Computed values

rVV10 gives Sn2SSe in Pmn21 (at 2 GPa) a length of lattice vector a of 4.127 angstrom, a unit-cell parameter b of 11.47 angstrom, a c-axis lattice parameter of 4.385 angstrom, a D_calc of 5.575 g/cm³, a mean nearest-neighbour distance of 2.732 angstrom and a shortest Se nearest-neighbour distance of 2.811 angstrom.